Relaxed structures from a DFT study of Ni substituting for Si at the (113) twin boundary in C54 TiSi2

They can include metastable forms and reference structures, such as a clean host or a free molecule. Learned potentials proposed many of the starting structures, and made any amorphous part.

A periodic cell (NiSi95Ti48), relaxed in r2SCAN with the first 20 atoms held:
144
Lattice="9.5151 0 0 3.6002 7.5218 0 0 0 28.5201" pbc="T T T"
Si 4.846 6.03 0.62
Si 9.604 6.03 0.62
Si 2.332 2.714 0.798
Si 7.089 2.714 0.798
Si 7.17 7.119 0.988
Si 11.927 7.119 0.988
Ti 4.736 3.611 1.325
Ti 9.494 3.611 1.325
Ti 1.089 0.76 1.959
Ti 5.847 0.76 1.959
Si 5.851 3.106 26.731
Si 10.609 3.106 26.731
Si 4.641 5.986 26.879
Si 9.398 5.986 26.879
Ti 3.598 1.864 27.319
Ti 8.355 1.864 27.319
Si 1.187 0.91 28.019
Si 5.945 0.91 28.019
Ti 2.397 4.916 28.019
Ti 7.155 4.916 28.019
Si 7.087 4.87 2.135
Si 11.844 4.87 2.138
Si 3.51 1.909 2.771
Si 8.269 1.908 2.771
Si 4.76 5.93 3.018
Si 9.521 5.93 3.019
Si 5.898 3.087 3.521
Si 10.656 3.086 3.526
Ti 7.103 7.068 3.671
Ti 11.86 7.066 3.675
Ti 3.491 4.182 4.326
Ti 8.248 4.183 4.322
Si 1.078 0.735 4.504
Si 5.834 0.737 4.502
Si 10.633 5.348 5.143
Si 5.877 5.352 5.138
Si 3.513 1.832 5.286
Si 8.27 1.834 5.285
Si 3.532 6.46 5.867
Si 8.289 6.464 5.861
Ti 5.861 2.987 6.061
Ti 10.621 2.981 6.071
Ti 2.273 0.094 6.665
Ti 7.03 0.09 6.657
Si 3.446 4.146 6.874
Si 8.211 4.154 6.862
Si 9.377 1.245 7.455
Si 4.619 1.253 7.453
Si 5.877 5.257 7.631
Si 10.643 5.254 7.645
Si 2.3 2.358 8.232
Si 7.066 2.362 8.196
Ti 3.467 6.412 8.419
Ti 8.227 6.421 8.408
Ti 4.652 3.51 9.025
Ti 9.401 3.514 9.025
Si 2.221 0.044 9.218
Si 6.96 0.063 9.205
Si 6.994 4.686 9.794
Si 11.74 4.657 9.834
Si 4.657 1.149 9.976
Si 9.416 1.148 9.97
Si 4.686 5.773 10.568
Si 9.432 5.797 10.566
Ti 6.959 2.337 10.728
Ti 2.256 2.299 10.799
Ti 11.791 6.892 11.325
Ti 7.036 6.945 11.372
Si 4.607 3.485 11.607
Si 9.344 3.531 11.585
Si 1.054 0.505 12.175
Si 5.753 0.579 12.177
Si 7.025 4.584 12.302
Si 2.317 4.5 12.429
Si 8.302 1.606 12.616
Si 3.481 1.852 13.018
Ti 4.569 5.679 13.118
Ti 9.273 5.743 13.136
Ti 10.504 2.712 13.723
Ti 6.003 2.757 13.723
Si 11.627 6.794 13.745
Si 6.802 6.94 13.852
Si 1.001 0.235 14.826
Si 8.326 1.496 14.905
Si 6.167 4.885 14.998
Si 10.86 4.867 14.993
Si 5.348 0.727 15.121
Ni 2.901 1.351 15.173
Ti 3.756 3.786 15.55
Ti 8.501 3.858 15.693
Ti 12.202 6.694 16.186
Si 1.395 2.712 16.337
Ti 7.467 6.625 16.302
Si 6.177 2.667 16.39
Si 4.966 5.563 16.987
Si 9.778 5.599 17.039
Si 3.745 1.524 17.257
Si 8.403 1.52 17.282
Si 2.571 4.403 17.738
Si 7.31 4.434 17.82
Ti 1.342 0.413 17.863
Ti 6.072 0.429 17.934
Ti 9.708 3.309 18.53
Ti 4.932 3.327 18.564
Si 12.094 6.754 18.74
Si 7.329 6.778 18.793
Si 2.549 2.155 19.334
Si 7.284 2.159 19.395
Si 4.881 5.684 19.511
Si 9.642 5.656 19.535
Si 9.633 1.045 20.072
Si 4.856 1.063 20.111
Ti 2.521 4.524 20.3
Ti 7.263 4.529 20.337
Ti 6.097 7.44 20.9
Ti 10.861 7.435 20.885
Si 4.902 3.381 21.114
Si 9.668 3.37 21.095
Si 3.737 6.29 21.679
Si 8.491 6.3 21.687
Si 2.441 2.283 21.868
Si 7.202 2.27 21.887
Si 6.024 5.185 22.448
Si 10.789 5.18 22.43
Ti 9.6 1.128 22.639
Ti 4.837 1.13 22.656
Ti 8.424 4.043 23.247
Ti 3.661 4.046 23.254
Si 6.08 7.502 23.445
Si 10.839 7.493 23.438
Si 6.053 2.889 24.067
Si 10.816 2.885 24.056
Si 3.611 6.416 24.201
Si 8.37 6.413 24.203
Si 3.592 1.788 24.778
Si 8.352 1.785 24.773
Ti 6.025 5.24 24.982
Ti 10.783 5.238 24.977
Ti 1.234 0.688 25.583
Ti 5.993 0.688 25.581
Si 3.632 4.052 25.827
Si 8.392 4.051 25.823
Si 7.173 7.055 26.367
Si 11.929 7.054 26.368

A periodic cell (NiSi95Ti48), relaxed in r2SCAN with the first 20 atoms held:
144
Lattice="9.5151 0 0 3.6002 7.5218 0 0 0 28.5201" pbc="T T T"
Si 4.846 6.03 0.62
Si 9.604 6.03 0.62
Si 2.332 2.714 0.798
Si 7.089 2.714 0.798
Si 7.17 7.119 0.988
Si 11.927 7.119 0.988
Ti 4.736 3.611 1.325
Ti 9.494 3.611 1.325
Ti 1.089 0.76 1.959
Ti 5.847 0.76 1.959
Si 5.851 3.106 26.731
Si 10.609 3.106 26.731
Si 4.641 5.986 26.879
Si 9.398 5.986 26.879
Ti 3.598 1.864 27.319
Ti 8.355 1.864 27.319
Si 1.187 0.91 28.019
Si 5.945 0.91 28.019
Ti 2.397 4.916 28.019
Ti 7.155 4.916 28.019
Si 2.348 4.869 2.134
Si 7.106 4.868 2.133
Si 3.523 1.899 2.766
Si 8.28 1.901 2.768
Si 4.791 5.929 3.017
Si 9.55 5.927 3.018
Si 5.926 3.079 3.513
Si 10.683 3.079 3.513
Ti 7.139 7.058 3.669
Ti 11.896 7.058 3.671
Ti 3.529 4.169 4.308
Ti 8.287 4.169 4.31
Si 1.126 0.727 4.497
Si 5.884 0.725 4.498
Si 5.928 5.331 5.129
Si 10.682 5.33 5.134
Si 3.574 1.82 5.273
Si 8.333 1.821 5.279
Si 3.594 6.443 5.843
Si 8.35 6.442 5.849
Ti 5.932 2.966 6.055
Ti 10.692 2.963 6.058
Ti 2.344 0.073 6.641
Ti 7.103 0.067 6.643
Si 3.525 4.127 6.848
Si 8.298 4.127 6.853
Si 4.7 1.217 7.434
Si 9.461 1.224 7.447
Si 5.975 5.243 7.62
Si 10.737 5.23 7.636
Si 2.395 2.335 8.208
Si 7.16 2.335 8.184
Ti 3.566 6.388 8.381
Ti 8.33 6.386 8.399
Ti 4.758 3.473 8.97
Ti 9.509 3.478 9.007
Si 2.325 0.028 9.188
Si 7.078 0.03 9.191
Si 2.35 4.625 9.821
Si 7.117 4.636 9.798
Si 4.767 1.118 9.958
Si 9.552 1.109 9.98
Si 4.791 5.731 10.462
Si 9.558 5.765 10.545
Ti 7.118 2.296 10.719
Ti 2.385 2.269 10.782
Ti 11.9 6.86 11.338
Ti 7.138 6.906 11.358
Si 4.72 3.401 11.514
Si 9.5 3.5 11.562
Si 5.897 0.549 12.093
Si 1.194 0.483 12.207
Si 7.268 4.517 12.416
Si 2.517 4.462 12.499
Si 8.469 1.568 12.649
Ti 4.828 5.568 12.91
Si 3.591 1.856 13.087
Ti 9.5 5.773 13.093
Ti 6.042 2.668 13.719
Ti 10.605 2.749 13.747
Si 12.234 6.745 13.8
Si 7.032 6.868 13.806
Si 8.188 1.478 14.917
Si 6.086 4.81 14.989
Si 10.814 4.893 15.04
Ni 4.791 6.726 15.124
Si 5.903 0.412 15.264
Si 2.407 1.148 15.271
Ti 3.611 3.774 15.411
Ti 8.384 3.901 15.612
Si 5.98 2.63 16.349
Ti 7.324 6.68 16.267
Ti 11.915 6.781 16.277
Si 10.632 2.772 16.399
Si 4.79 5.551 17.061
Si 9.613 5.597 17.056
Si 3.671 1.563 17.216
Si 8.348 1.586 17.293
Si 2.451 4.427 17.716
Si 7.141 4.433 17.763
Ti 1.228 0.446 17.893
Ti 5.982 0.442 17.941
Ti 4.825 3.342 18.556
Ti 9.581 3.349 18.59
Si 7.216 6.782 18.768
Si 11.986 6.775 18.78
Si 2.451 2.17 19.329
Si 7.183 2.181 19.395
Si 4.779 5.695 19.538
Si 9.538 5.696 19.544
Si 4.756 1.076 20.11
Si 9.531 1.074 20.089
Ti 2.427 4.538 20.294
Ti 7.178 4.551 20.312
Ti 6.007 7.457 20.897
Ti 10.766 7.458 20.907
Si 4.825 3.389 21.11
Si 9.586 3.391 21.12
Si 3.648 6.3 21.691
Si 8.409 6.306 21.694
Si 2.377 2.299 21.866
Si 7.138 2.295 21.888
Si 5.957 5.196 22.439
Si 10.718 5.197 22.435
Ti 9.541 1.137 22.646
Ti 4.782 1.143 22.652
Ti 3.602 4.056 23.257
Ti 8.359 4.059 23.259
Si 6.032 7.509 23.441
Si 10.79 7.505 23.445
Si 6.003 2.895 24.068
Si 10.764 2.892 24.059
Si 3.573 6.425 24.206
Si 8.332 6.427 24.207
Si 3.551 1.795 24.78
Si 8.312 1.794 24.779
Ti 6.001 5.245 24.976
Ti 10.758 5.243 24.975
Ti 1.201 0.694 25.584
Ti 5.958 0.695 25.585
Si 3.617 4.056 25.828
Si 8.376 4.056 25.828
Si 7.154 7.055 26.371
Si 11.912 7.053 26.372

A periodic cell (NiSi95Ti48), relaxed in r2SCAN with the first 20 atoms held:
144
Lattice="9.5151 0 0 3.6002 7.5218 0 0 0 28.5201" pbc="T T T"
Si 4.846 6.03 0.62
Si 9.604 6.03 0.62
Si 2.332 2.714 0.798
Si 7.089 2.714 0.798
Si 7.17 7.119 0.988
Si 11.927 7.119 0.988
Ti 4.736 3.611 1.325
Ti 9.494 3.611 1.325
Ti 1.089 0.76 1.959
Ti 5.847 0.76 1.959
Si 5.851 3.106 26.731
Si 10.609 3.106 26.731
Si 4.641 5.986 26.879
Si 9.398 5.986 26.879
Ti 3.598 1.864 27.319
Ti 8.355 1.864 27.319
Si 1.187 0.91 28.019
Si 5.945 0.91 28.019
Ti 2.397 4.916 28.019
Ti 7.155 4.916 28.019
Si 2.341 4.867 2.135
Si 7.097 4.868 2.132
Si 3.518 1.897 2.764
Si 8.276 1.897 2.763
Si 4.78 5.923 3.015
Si 9.537 5.924 3.014
Si 5.916 3.076 3.51
Si 10.675 3.073 3.514
Ti 7.124 7.056 3.668
Ti 11.884 7.055 3.67
Ti 3.518 4.165 4.314
Ti 8.273 4.165 4.307
Si 1.106 0.718 4.498
Si 5.866 0.722 4.493
Si 5.908 5.327 5.13
Si 10.667 5.323 5.124
Si 3.548 1.816 5.273
Si 8.309 1.817 5.271
Si 8.33 6.436 5.842
Si 3.575 6.431 5.854
Ti 5.909 2.96 6.045
Ti 10.667 2.959 6.056
Ti 2.322 0.06 6.64
Ti 7.079 0.061 6.631
Si 8.257 4.125 6.845
Si 3.509 4.117 6.861
Si 4.674 1.212 7.42
Si 9.431 1.207 7.427
Si 5.944 5.219 7.628
Si 10.701 5.223 7.608
Si 2.369 2.315 8.19
Si 7.119 2.324 8.174
Ti 3.542 6.38 8.411
Ti 8.296 6.383 8.386
Ti 4.716 3.474 9.026
Ti 9.471 3.469 8.983
Si 2.293 0.003 9.194
Si 7.05 0.01 9.176
Si 2.311 4.617 9.774
Si 7.052 4.641 9.802
Si 4.74 1.1 9.924
Si 9.503 1.115 9.942
Si 9.533 5.723 10.503
Si 4.765 5.733 10.585
Ti 2.334 2.273 10.735
Ti 7.084 2.294 10.701
Ti 7.146 6.82 11.32
Ti 11.884 6.837 11.288
Si 9.44 3.454 11.543
Si 4.685 3.493 11.641
Si 5.96 0.444 12.046
Si 1.177 0.479 12.1
Si 2.317 4.49 12.306
Si 7.202 4.361 12.467
Si 3.729 1.507 12.629
Si 8.457 1.504 12.625
Ti 9.381 5.633 13.044
Ti 4.438 5.771 13.212
Ti 10.731 2.661 13.745
Ti 5.982 2.509 13.764
Si 6.974 6.605 13.755
Ni 10.988 7.342 13.861
Si 11.068 5.015 14.783
Si 3.517 1.449 14.899
Si 8.528 1.526 14.911
Si 5.989 4.768 15.02
Si 1.21 0.337 15.223
Si 5.904 0.319 15.426
Ti 8.421 3.939 15.541
Ti 3.683 3.843 15.685
Ti 7.286 6.712 16.223
Ti 12.105 6.781 16.225
Si 6.07 2.615 16.392
Si 1.314 2.703 16.373
Si 4.879 5.625 17.028
Si 9.703 5.617 16.967
Si 3.611 1.567 17.292
Si 8.377 1.584 17.302
Si 7.251 4.44 17.762
Si 2.457 4.477 17.782
Ti 1.266 0.462 17.942
Ti 6.034 0.453 17.986
Ti 4.869 3.345 18.565
Ti 9.63 3.358 18.567
Si 7.276 6.786 18.763
Si 12.037 6.801 18.775
Si 2.467 2.198 19.393
Si 7.232 2.205 19.399
Si 4.827 5.698 19.533
Si 9.573 5.714 19.501
Si 4.793 1.086 20.117
Si 9.564 1.089 20.112
Ti 2.453 4.562 20.322
Ti 7.219 4.56 20.313
Ti 6.042 7.463 20.901
Ti 10.798 7.464 20.903
Si 4.852 3.402 21.115
Si 9.606 3.408 21.114
Si 3.686 6.318 21.69
Si 8.448 6.313 21.686
Si 2.405 2.301 21.888
Si 7.162 2.301 21.891
Si 5.986 5.203 22.442
Si 10.741 5.205 22.445
Ti 4.806 1.146 22.658
Ti 9.564 1.149 22.656
Ti 3.625 4.064 23.26
Ti 8.382 4.064 23.261
Si 6.051 7.511 23.445
Si 10.809 7.513 23.446
Si 6.021 2.902 24.069
Si 10.779 2.901 24.069
Si 3.589 6.431 24.207
Si 8.345 6.431 24.205
Si 3.568 1.797 24.781
Si 8.325 1.797 24.781
Ti 6.011 5.249 24.98
Ti 10.768 5.249 24.98
Ti 1.214 0.696 25.585
Ti 5.972 0.697 25.586
Si 3.622 4.058 25.829
Si 8.379 4.058 25.831
Si 7.162 7.057 26.372
Si 11.919 7.057 26.372

A periodic cell (NiSi95Ti48), relaxed in r2SCAN with the first 20 atoms held:
144
Lattice="9.5151 0 0 3.6002 7.5218 0 0 0 28.5201" pbc="T T T"
Si 4.846 6.03 0.62
Si 9.604 6.03 0.62
Si 2.332 2.714 0.798
Si 7.089 2.714 0.798
Si 7.17 7.119 0.988
Si 11.927 7.119 0.988
Ti 4.736 3.611 1.325
Ti 9.494 3.611 1.325
Ti 1.089 0.76 1.959
Ti 5.847 0.76 1.959
Si 5.851 3.106 26.731
Si 10.609 3.106 26.731
Si 4.641 5.986 26.879
Si 9.398 5.986 26.879
Ti 3.598 1.864 27.319
Ti 8.355 1.864 27.319
Si 1.187 0.91 28.019
Si 5.945 0.91 28.019
Ti 2.397 4.916 28.019
Ti 7.155 4.916 28.019
Si 2.35 4.862 2.135
Si 7.11 4.862 2.132
Si 3.523 1.884 2.762
Si 8.283 1.882 2.757
Si 4.796 5.914 3.013
Si 9.559 5.914 3.014
Si 5.938 3.056 3.503
Si 10.695 3.056 3.509
Ti 7.147 7.038 3.668
Ti 11.905 7.037 3.669
Ti 3.542 4.137 4.302
Ti 8.3 4.141 4.296
Si 1.139 0.695 4.496
Si 5.891 0.698 4.494
Si 5.944 5.29 5.112
Si 10.696 5.29 5.123
Si 3.596 1.783 5.271
Si 8.342 1.789 5.262
Si 3.615 6.39 5.832
Si 8.371 6.399 5.833
Ti 5.948 2.923 6.044
Ti 10.714 2.919 6.056
Ti 2.37 0.021 6.63
Ti 7.124 0.016 6.623
Si 3.547 4.069 6.848
Si 8.317 4.079 6.835
Si 9.485 1.149 7.393
Si 4.723 1.167 7.436
Si 5.988 5.179 7.593
Si 10.767 5.177 7.623
Si 2.424 2.255 8.21
Si 7.185 2.267 8.154
Ti 3.602 6.317 8.376
Ti 8.352 6.333 8.375
Ti 4.792 3.397 8.975
Ti 9.541 3.402 8.975
Si 5.95 7.45 9.182
Si 10.705 7.483 9.169
Si 7.151 4.563 9.726
Si 2.39 4.531 9.8
Si 9.536 1.029 9.887
Si 4.804 1.049 10
Si 4.827 5.612 10.493
Si 9.591 5.68 10.467
Ti 7.157 2.218 10.685
Ti 2.447 2.169 10.777
Ti 11.922 6.749 11.333
Ti 7.18 6.783 11.323
Si 9.58 3.357 11.537
Si 4.768 3.314 11.55
Si 1.097 0.361 11.969
Si 5.883 0.503 12.169
Si 7.316 4.37 12.192
Si 2.622 4.266 12.466
Si 8.469 1.472 12.606
Ti 4.886 5.527 12.999
Ti 9.685 5.601 12.956
Ni 2.405 0.224 13.71
Ti 10.667 2.594 13.768
Ti 6.082 2.718 13.775
Si 7.47 6.107 13.818
Si 12.107 6.391 13.796
Si 3.789 1.68 14.565
Si 8.262 1.539 14.879
Si 10.72 4.829 15.099
Si 5.927 0.465 15.178
Si 5.951 4.83 15.217
Si 1.036 0.437 15.41
Ti 3.58 3.986 15.53
Ti 8.346 4.006 15.569
Ti 11.891 6.831 16.248
Ti 7.197 6.874 16.213
Si 5.994 2.692 16.413
Si 10.719 2.711 16.4
Si 9.522 5.691 17.044
Si 3.539 1.724 17.103
Si 4.722 5.716 17.051
Si 8.285 1.656 17.291
Si 2.379 4.507 17.763
Si 7.139 4.527 17.765
Ti 5.936 0.523 17.936
Ti 1.186 0.531 17.962
Ti 4.789 3.415 18.567
Ti 9.55 3.413 18.572
Si 7.194 6.881 18.744
Si 11.954 6.855 18.767
Si 2.445 2.253 19.348
Si 7.146 2.253 19.396
Si 4.751 5.755 19.541
Si 9.504 5.759 19.537
Si 4.73 1.143 20.101
Si 9.491 1.142 20.116
Ti 2.393 4.607 20.308
Ti 7.145 4.616 20.307
Ti 5.98 7.512 20.891
Ti 10.736 7.511 20.899
Si 4.792 3.446 21.113
Si 9.553 3.447 21.114
Si 3.622 6.354 21.691
Si 8.381 6.356 21.687
Si 2.35 2.348 21.867
Si 7.114 2.343 21.888
Si 5.935 5.238 22.44
Si 10.692 5.239 22.439
Ti 4.761 1.184 22.647
Ti 9.521 1.181 22.652
Ti 3.58 4.092 23.262
Ti 8.339 4.093 23.262
Si 2.413 0.022 23.436
Si 7.171 0.02 23.44
Si 5.983 2.921 24.069
Si 10.747 2.92 24.064
Si 3.56 6.456 24.204
Si 8.319 6.458 24.203
Si 3.54 1.814 24.782
Si 8.298 1.815 24.783
Ti 5.992 5.268 24.972
Ti 10.749 5.266 24.972
Ti 1.191 0.708 25.585
Ti 5.949 0.709 25.586
Si 3.607 4.068 25.83
Si 8.365 4.068 25.829
Si 7.15 7.063 26.371
Si 11.907 7.062 26.373

A periodic cell (NiSi95Ti48), relaxed in r2SCAN with the first 20 atoms held:
144
Lattice="9.5151 0 0 3.6002 7.5218 0 0 0 28.5201" pbc="T T T"
Si 4.846 6.03 0.62
Si 9.604 6.03 0.62
Si 2.332 2.714 0.798
Si 7.089 2.714 0.798
Si 7.17 7.119 0.988
Si 11.927 7.119 0.988
Ti 4.736 3.611 1.325
Ti 9.494 3.611 1.325
Ti 1.089 0.76 1.959
Ti 5.847 0.76 1.959
Si 5.851 3.106 26.731
Si 10.609 3.106 26.731
Si 4.641 5.986 26.879
Si 9.398 5.986 26.879
Ti 3.598 1.864 27.319
Ti 8.355 1.864 27.319
Si 1.187 0.91 28.019
Si 5.945 0.91 28.019
Ti 2.397 4.916 28.019
Ti 7.155 4.916 28.019
Si 2.348 4.865 2.137
Si 7.102 4.864 2.138
Si 3.521 1.889 2.766
Si 8.278 1.893 2.767
Si 4.793 5.917 3.018
Si 9.547 5.919 3.016
Si 5.927 3.065 3.517
Si 10.684 3.066 3.513
Ti 7.138 7.045 3.678
Ti 11.896 7.047 3.672
Ti 3.53 4.152 4.313
Ti 8.286 4.154 4.314
Si 1.123 0.71 4.5
Si 5.883 0.706 4.503
Si 5.923 5.308 5.137
Si 10.684 5.311 5.12
Si 3.576 1.798 5.278
Si 8.33 1.801 5.279
Si 3.594 6.42 5.849
Si 8.351 6.415 5.86
Ti 5.931 2.937 6.064
Ti 10.689 2.943 6.055
Ti 2.346 0.038 6.64
Ti 7.101 0.044 6.653
Si 3.534 4.104 6.856
Si 8.282 4.097 6.859
Si 4.696 1.182 7.444
Si 9.456 1.192 7.439
Si 5.982 5.2 7.639
Si 10.706 5.205 7.599
Si 2.404 2.286 8.174
Si 7.157 2.291 8.198
Ti 3.574 6.359 8.396
Ti 8.338 6.35 8.418
Ti 4.759 3.431 9.003
Ti 9.5 3.452 9.006
Si 5.919 7.505 9.189
Si 10.703 7.486 9.228
Si 2.33 4.595 9.703
Si 7.112 4.606 9.827
Si 4.806 1.053 9.974
Si 9.529 1.07 9.958
Si 4.797 5.717 10.533
Si 9.551 5.716 10.602
Ti 2.349 2.221 10.707
Ti 7.118 2.255 10.738
Ti 7.142 6.804 11.336
Ti 11.927 6.804 11.396
Si 4.803 3.422 11.563
Si 9.485 3.441 11.576
Si 2.501 4.332 12.079
Si 1.166 0.449 12.192
Si 5.993 0.412 12.218
Si 3.735 1.51 12.61
Si 8.503 1.547 12.636
Si 7.293 4.408 12.556
Ti 4.725 5.622 13.083
Ti 9.547 5.619 13.256
Ti 10.798 2.707 13.696
Ti 5.932 2.609 13.766
Si 7.151 6.636 13.761
Si 11.895 5.395 14.055
Si 3.551 1.479 14.877
Si 8.252 1.463 14.878
Si 1.092 0.33 15.051
Si 6.029 4.802 15.063
Si 6.02 0.314 15.193
Ti 8.325 3.9 15.538
Ti 3.735 3.853 15.65
Ni 10.768 4.479 15.777
Ti 7.24 6.76 16.209
Ti 12.008 6.811 16.191
Si 1.263 2.397 16.292
Si 6.037 2.621 16.376
Si 4.827 5.665 17.016
Si 9.479 5.738 16.995
Si 3.552 1.597 17.273
Si 8.339 1.629 17.266
Si 2.473 4.57 17.748
Si 7.202 4.476 17.756
Ti 1.221 0.482 17.92
Ti 5.979 0.508 17.946
Ti 4.809 3.378 18.538
Ti 9.601 3.405 18.518
Si 11.962 6.839 18.737
Si 7.219 6.823 18.752
Si 2.421 2.227 19.371
Si 7.203 2.235 19.38
Si 4.784 5.728 19.524
Si 9.547 5.753 19.494
Si 4.757 1.113 20.101
Si 9.519 1.12 20.083
Ti 2.404 4.596 20.282
Ti 7.179 4.594 20.3
Ti 6 7.489 20.891
Ti 10.765 7.498 20.89
Si 4.812 3.428 21.093
Si 9.567 3.437 21.083
Si 3.646 6.336 21.679
Si 8.412 6.338 21.678
Si 2.37 2.329 21.869
Si 7.125 2.33 21.878
Si 5.953 5.223 22.431
Si 10.711 5.223 22.428
Ti 4.774 1.17 22.644
Ti 9.535 1.171 22.636
Ti 8.358 4.081 23.248
Ti 3.601 4.077 23.252
Si 2.425 0.008 23.434
Si 7.184 0.009 23.435
Si 5.999 2.912 24.062
Si 10.758 2.91 24.059
Si 3.571 6.445 24.196
Si 8.325 6.447 24.197
Si 3.549 1.808 24.778
Si 8.308 1.806 24.776
Ti 5.995 5.26 24.969
Ti 10.753 5.26 24.966
Ti 1.198 0.703 25.582
Ti 5.957 0.704 25.583
Si 3.611 4.066 25.825
Si 8.37 4.065 25.824
Si 7.154 7.059 26.368
Si 11.911 7.059 26.366

A periodic cell (NiSi95Ti48), relaxed in r2SCAN with the first 20 atoms held:
144
Lattice="9.5151 0 0 3.6002 7.5218 0 0 0 28.5201" pbc="T T T"
Si 4.846 6.03 0.62
Si 9.604 6.03 0.62
Si 2.332 2.714 0.798
Si 7.089 2.714 0.798
Si 7.17 7.119 0.988
Si 11.927 7.119 0.988
Ti 4.736 3.611 1.325
Ti 9.494 3.611 1.325
Ti 1.089 0.76 1.959
Ti 5.847 0.76 1.959
Si 5.851 3.106 26.731
Si 10.609 3.106 26.731
Si 4.641 5.986 26.879
Si 9.398 5.986 26.879
Ti 3.598 1.864 27.319
Ti 8.355 1.864 27.319
Si 1.187 0.91 28.019
Si 5.945 0.91 28.019
Ti 2.397 4.916 28.019
Ti 7.155 4.916 28.019
Si 2.353 4.868 2.131
Si 7.109 4.867 2.133
Si 3.526 1.893 2.762
Si 8.283 1.893 2.76
Si 4.799 5.923 3.014
Si 9.557 5.923 3.015
Si 5.932 3.072 3.509
Si 10.69 3.075 3.504
Ti 7.145 7.052 3.668
Ti 11.903 7.053 3.665
Ti 3.537 4.16 4.303
Ti 8.297 4.159 4.303
Si 1.134 0.717 4.49
Si 5.894 0.715 4.494
Si 5.939 5.315 5.124
Si 10.697 5.324 5.133
Si 3.587 1.813 5.267
Si 8.341 1.811 5.266
Si 3.61 6.429 5.832
Si 8.37 6.424 5.838
Ti 10.703 2.954 6.038
Ti 5.949 2.949 6.051
Ti 2.365 0.047 6.617
Ti 7.121 0.051 6.627
Si 3.552 4.118 6.842
Si 8.31 4.112 6.846
Si 4.725 1.19 7.423
Si 9.48 1.196 7.415
Si 5.999 5.217 7.62
Si 10.771 5.214 7.636
Si 2.416 2.317 8.144
Si 7.179 2.31 8.172
Ti 3.586 6.367 8.38
Ti 8.356 6.365 8.386
Ti 4.787 3.443 8.974
Ti 9.534 3.454 8.987
Si 7.113 0.005 9.182
Si 5.947 7.516 9.154
Si 7.15 4.623 9.806
Si 9.547 1.088 9.938
Si 2.409 4.623 9.887
Si 4.797 1.09 9.951
Si 4.811 5.739 10.496
Si 9.575 5.756 10.526
Ti 2.374 2.221 10.636
Ti 7.112 2.282 10.704
Ti 11.934 6.839 11.346
Ti 7.157 6.867 11.337
Si 4.692 3.52 11.539
Si 9.717 3.518 11.574
Si 1.173 0.461 12.097
Si 5.96 0.483 12.133
Ni 2.523 4.177 12.389
Si 7.336 4.422 12.437
Si 8.521 1.633 12.597
Si 3.631 1.677 12.673
Ti 4.865 5.662 13.012
Ti 9.59 5.667 13.071
Ti 5.963 2.646 13.741
Ti 10.705 2.544 13.817
Si 12.055 6.04 13.763
Si 7.255 6.582 13.778
Si 3.515 1.463 14.917
Si 8.286 1.455 14.866
Si 6.027 4.816 15.071
Si 5.988 0.383 15.217
Si 10.705 4.744 15.171
Si 1.137 0.395 15.309
Ti 3.597 3.933 15.558
Ti 8.354 3.888 15.597
Ti 7.233 6.764 16.242
Ti 11.968 6.762 16.225
Si 5.975 2.642 16.38
Si 10.743 2.621 16.441
Si 4.808 5.63 17.029
Si 9.536 5.628 17.066
Si 3.548 1.591 17.299
Si 8.299 1.609 17.272
Si 7.152 4.442 17.779
Si 2.405 4.453 17.773
Ti 5.952 0.469 17.938
Ti 1.195 0.464 17.961
Ti 4.807 3.358 18.575
Ti 9.559 3.361 18.591
Si 7.212 6.8 18.773
Si 11.961 6.804 18.76
Si 2.408 2.204 19.405
Si 7.17 2.198 19.394
Si 4.761 5.707 19.538
Si 9.521 5.707 19.553
Si 4.744 1.092 20.114
Si 9.492 1.094 20.119
Ti 2.404 4.566 20.318
Ti 7.16 4.565 20.321
Ti 5.987 7.467 20.903
Ti 10.746 7.467 20.905
Si 4.803 3.406 21.119
Si 9.561 3.405 21.127
Si 3.636 6.317 21.694
Si 8.39 6.32 21.698
Si 2.363 2.304 21.894
Si 7.12 2.305 21.891
Si 5.939 5.207 22.445
Si 10.699 5.207 22.446
Ti 9.528 1.149 22.66
Ti 4.771 1.15 22.659
Ti 3.586 4.066 23.264
Ti 8.342 4.068 23.265
Si 6.023 7.514 23.447
Si 10.779 7.515 23.447
Si 5.989 2.901 24.071
Si 10.746 2.902 24.072
Si 3.565 6.433 24.209
Si 8.323 6.434 24.211
Si 3.542 1.799 24.785
Si 8.299 1.799 24.785
Ti 5.997 5.249 24.979
Ti 10.754 5.249 24.979
Ti 1.192 0.698 25.587
Ti 5.95 0.698 25.588
Si 3.613 4.059 25.832
Si 8.37 4.059 25.832
Si 7.15 7.056 26.375
Si 11.908 7.056 26.375
